crystal; symmetry; theory; C 2p orbital occupancy per atom; carbon 2p band centre (filled states only, valence band top at zero) [eV]; O 2p orbital occupancy per atom; oxygen 2p band centre (filled states only, valence band top at zero) [eV]; S 3p orbital occupancy per atom; sulfur 3p band centre (filled states only, valence band top at zero) [eV]
C5H11CoNO7S; P21; r²SCAN+rVV10; 2.3; -6.93; 4.9; -5.37; 3.9; -3.58